Computed values

C14H4Br10 (space group P-1) / r2SCAN+rVV10 / effective hole mass along a direction tilted 9° from the c axis: 1.0 mₑ / hole effective mass at 25° from the a axis: 2.4 mₑ / hole effective mass at 5° from the normal to the ac plane: 11 mₑ
AmS2I2 (space group P-1) / HSE / calculated smallest direct gap: 0.78 eV
potassium sodium cobalt chloride K3NaCo2Cl8 (space group P-3m1) / HSE / magnitude of the largest Co magnetic moment within atomic spheres: 2.57 μ_B
gadolinium gold sulfide GdAuS2 (space group R-3m) / r2SCAN+rVV10 / energy offset ΔE to the next same-spin valence band: 0.00 eV
Nb-Zn-Sn compound Nb6ZnSn (space group Cmmm) / r²SCAN (remark: metallic, and in good metals electrons carry most of the heat) / Pugh ratio (K/G): 2.93 / longitudinal elastic wave velocity (vl): 5.33 km/s / shear wave velocity: 2.58 km/s / average elastic wave velocity vm: 2.90 km/s / Debye temperature: 331 K / minimal lattice thermal conductivity (k_min): 0.85 W/(m K)
Ca-Pd-Cu compound Ca3Pd3Cu2 (space group Cmcm) / r²SCAN / volume-specific absorption cross-section σ_abs/V of a small sphere in H₂O (400–700 nm): 26 μm²/μm³ / volume-specific absorption cross-section σ_abs/V of a small sphere in H₂O (700–1350 nm): 7.6 μm²/μm³
W3Se4S2 (space group P-6m2) / r2SCAN shifted to the HSE06 gap with spin–orbit coupling / ordinary refractive index at 589 nm: 4.46 / index of refraction for c-polarized light (589 nm): 3.11
lanthanum gallium aluminum oxide La2GaAlO6 (space group C2/m) / r2SCAN shifted to the HSE06 gap / n(589 nm) for E ⊥ bc: 2.06 / refractive index n along [010] at λ = 589 nm: 2.07 / index of refraction for c-polarized light (589 nm): 2.10
Ca-Fe-Ir compound Ca2FeIr2 (space group Immm) / r²SCAN / largest sphere-integrated spin magnetic moment: 2.96 μ_B
BaMg2 (space group P63/mmc) / r²SCAN / mean Bader charge on barium atoms: 0.93 e / mean Bader charge on magnesium atoms: -0.46 e
Li3IBr2 (space group Imm2) / r2SCAN+rVV10 / EFG Vzz (I): -3.81 ×10²¹ V/m² / η of the EFG at I: 0.77 / absolute value of eQV_zz/h at the iodine nucleus: 63.4 MHz / highest zero-field quadrupole resonance frequency of the I nuclei: 17.4 MHz / EFG Vzz (Br): 1.39 ×10²¹ V/m² / η of the EFG at Br: 0.94
rubidium magnesium plutonium bromide RbMgPuBr6 (space group P-31c) / r2SCAN+rVV10 / Pu local moment: 4.80 μ_B
Sc4AsTe2S (space group P2/m) / r²SCAN / EFG Vzz (As): 0.55 ×10²¹ V/m² / η of the EFG at As: 0.18 / absolute value of eQV_zz/h at the arsenic nucleus: 4.16 MHz / highest zero-field quadrupole resonance frequency of the As nuclei: 2.09 MHz / EFG Vzz (S): 0.79 ×10²¹ V/m² / η of the EFG at S: 0.77
Sr3Fe2TeO9 (space group P-3m1) / r2SCAN+U / energy above the convex hull: 0.0 meV atom⁻¹ / density: 5.78 g/cm3 / SOC-corrected formation energy: -2.346 eV per atom
Rb2NpO2Cl4 (space group C2/m) / r2SCAN+rVV10 / effective mass of electrons: 7.00 mₑ
barium calcium nickel carbide Ba2Ca2Ni3C5 (space group C2/m) / r²SCAN / Re εr at 633 nm wavelength: 3.7 / imaginary part of the dielectric function at 633 nm: 8.8